DFT results

Compound & System & Method & Remark & ¹⁰⁵Pd isotropic hyperfine coupling constant A_iso [MHz] & Axial term (A∥ − a)/2 of the hyperfine interaction with the palladium-105 nucleus [MHz] \\
\hline
baddeleyite (ZrO2) & palladium replacing zirconium, charge -3, spin 1/2, about C1 symmetry, nucleus: Pd with 4 O at 2.09 to 2.26 Å, part of the defect and with the most spin & HSE06 & transition-metal guests' couplings missed their lab check; the orbital term is left out, and may be large & 141 & 43.7 \\